{"compound": "(NH₂ + H)/Si(100)-(2×1) (one pair per dimer, all NH₂ on one side of the row)", "system": "Cl atom (bonded to Al; one of 3 alike) of intact adsorbed AlCl3, surface coverage 0.85 nm⁻²", "method": "r²SCAN+rVV10", "d(Cl–Al) [Å]": 2.13, "height above the topmost non-hydrogen atom of the adsorbate-free surface [Å]": 1.9}
{"compound": "SiMe3F adsorbed on hydroxylated monoclinic ZrO2(-111), with 4.5 bridging OH per nm²", "system": "adsorbed without dissociation, 0.75/nm²", "method": "HSE06-D3//r²SCAN+rVV10", "remark": "not checked against measurements; at best metastable, as a reacted form is lower in r2SCAN+rVV10", "Ead (negative values indicate attraction to the surface) [eV]": -0.93}
{"compound": "elementary step SiCl₂F₂* → SiCl₂F* + F* on the Si-terminated (011) surface of PtSi (axes b < a < c)", "method": "harmonic transition-state theory on RPBE//rev-vdW-DF2", "remark": "the reactant is unbound in this method, so this means little", "log10 k_fwd (s⁻¹) at 200 °C": 1.7, "log10 k_fwd (s⁻¹) at 300 °C": 3.6, "log10 k_fwd (s⁻¹) at 400 °C": 4.9}
{"compound": "breaking of the Si-N bond in a cluster model of SiCN, Si(CH₃)₂(NH₂)-NHSiH₃, on reaction with HF in the aqueous phase", "system": "3 extra explicit H2O, [etchant] = 1 M, associative pathway", "method": "LC-ωPBE-D3(BJ)/SMD//B3LYP-D4", "remark": "this method missed its lab check", "ΔG of the reactant complex vs. separated reactants (25 °C) [kJ/mol]": -13.0, "G_rel of the 1st TS (forming Si–F bond, 25 °C, zero at separated reactants) [kJ/mol]": 6.3, "ΔG for forming the first intermediate, an adduct, from the separate reactants at 25 °C [kJ/mol]": -24.9, "ΔG of the second intermediate vs. separated reactants (adduct, 25 °C) [kJ/mol]": 25.8, "Gibbs free energy of TS3 (Si-N bond cleavage and H transfer) relative to the separated reactants at 25 °C [kJ/mol]": 31.6, "ΔG(separated reactants → product complex) at 25 °C [kJ/mol]": -56.3}
{"compound": "monoclinic HfO₂(001) after fluorination, with 7.6 F atoms/nm² in bridge sites", "system": "surface F atom (bonded to 2 Hf; level with the surface's top heavy atom; one of 4 alike)", "method": "HSE06 ΔSCF on r²SCAN+rVV10 geometries", "remark": "its lab check passed, but had no case like this; one of several forms of this termination; the surface is metastable, as it has a lower form", "F 1s CEBE (vs. vacuum, calibrated to one measured line) [eV]": 690.89}
{"compound": "interstitial H near the interface of amorphous ZrO2 on amorphous SiO2", "system": "1.3 Å into the amorphous SiO2 from interface 1, bonded to 1 O at charge +1, bonded to 1 Si at charge -1", "method": "HSE06 hybrid DFT", "remark": "one site in one model; the H stays a proton, with its electrons on the stack's own atoms; this method missed its lab check", "isotropic Si-29 hyperfine coupling constant of the atom with the largest spin density, charge state 0 [MHz]": -1089.2}
{"compound": "hydroxylated bixbyite Y2O3(111), with 3.1 bridging OH per nm²", "system": "surface Y atom (bonded to 5 O, and to C of the adsorbate; 1.3 Å below the adsorbate-free surface's top heavy atom) beside the adsorbed product of the step OH* + aniline → NHPh* + H2O, coverage 0.52 per nm²", "method": "HSE06 ΔSCF on r²SCAN+rVV10 geometries", "remark": "its lab check passed, but had no case like this; its calibration, in a metal, may not carry over; the product may have lower forms; less sure for a transition metal in a compound", "EB(Y 3d5/2) (adsorbate-free surface E_vac = 0, calibrated to one experimental line) [eV]": 160.18}
{"compound": "vinyltrimethylsilane adsorbed on bare Cu(111)", "system": "coverage 1.14 per nm², intact", "method": "rev-vdW-DF2", "shortest C(adsorbate)-Cu(surface) bond length [Å]": 2.21}
{"compound": "P-substituted 4H-SiC (P63mc, dopant concentration 7.6×10²⁰ cm⁻³, 1.56% of C positions)", "system": "neutral dopant in a periodic supercell, hexagonal site with 4 Si neighbors, undoped r2SCAN lattice parameters, 3m site symmetry, without SOC", "method": "LAK on r²SCAN geometries", "remark": "not checked against measurements", "computed EC − EV of the undoped host [eV]": 3.008}
{"compound": "T-phase (P4mm) PbTiO₃ (001) layer between two grounded Pt (001) contacts", "system": "17 cation planes thick, ending in PbO, fcc Pt strained to fit the film, abrupt single-domain model, with Ca in place of all the outermost cations at its top interface, at the top electrode", "method": "LDA on r²SCAN+rVV10 geometries", "remark": "the same calculation in r2SCAN+rVV10 missed its lab check; carriers spilled into the film in r2SCAN+rVV10, so barriers and fields reflect a pinned band edge, not the interface; includes any change in the interface's bonding", "electron barrier change ΔΦn upon polarization switching (away from the electrode minus toward it) [eV]": 1.57}
{"compound": "dried amorphous SiO₂ substrate with exposed, strained silicon sites and 1.4 × 10¹⁴ free OH groups per cm²", "system": "C atom (in C9H24N3Zr; bonded to 2 H, N and C; C-N 1.45 Å, C-C 1.53 Å; one of 2 alike) of reacted Zr(NEtMe)4 (split into C9H24N3Zr (on O and Si) and C3H8N (on Si)), surface coverage 0.69 nm⁻²", "method": "HSE06 ΔSCF on r²SCAN+rVV10 geometries", "remark": "not checked against measurements; one small patch, and a learned potential made the glass; the surface is metastable, as it has a lower form; other products may be lower", "core-level C 1s binding-energy shift (relative to C bonded to 2 H, N and C in gaseous Zr(NEtMe)4) [eV]": 0.40}
{"compound": "sixth transition state in the aqueous cleavage of the Si-N bond of Si(NH2)3-N(CH3)2 (a cluster model of SiCN) by water (helped by H3PO4)", "system": "3 further explicit waters, etchant at 1 mol/L, associative path; at this point: Si-N breaks", "method": "ωB97M-V/SMD//B3LYP-D4", "Wiberg bond index of the Si–N bond to the leaving group": 0.05, "IAO charge on the central Si atom [e]": 1.83, "IAO partial charge of the leaving nitrogen atom [e]": -0.52}